| crystal | symmetry | method | DOS near E_F (about ±0.2 eV) [states/eV per atom] |
|---|---|---|---|
| Ba1 Sr3 Zn2 | P4mm, tetragonal | HISS | 0.820 |
| C2 Mo1 Ta1 | P6₃/mmc, hexagonal | SCAN | 0.429 |